{"formula": "Au2HgSiSeTe3", "sg": "P1, triclinic", "xc": "HSE", "calculated direct band gap [eV]": 0.624}